According to RPBE//rev-vdW-DF2, HCOOH adsorbed on Ru(0001) precovered with 1.3 dmbd per nm² (1.59 nm² cell, dmbd: 2,3-dimethylbutadiene) (remark: the same calculation in rev-vdW-DF2 missed its lab check on clean surfaces) has an adsorption energy E_ads (negative = bound) of -0.14 eV. At the HSE06 level, C on O's site next to Sn on Hf's site in monoclinic HfO2 (P21/c) (on the O site with 3 Hf neighbours at a mean 2.08 Å, net spin 0 μB at charge +2 and 1 μB at charge +1, in a metastable form at charge +2) (remark: a lower electronic state was found; one charge is never the lowest (negative U); such barriers missed their lab check, and real ones can be far lower) shows a classical thermal barrier for electron capture from the 1D configuration-coordinate model, starting charge state +2 of 0.88 eV and a Marcus barrier for electron capture in charge state +2 of 0.85 eV.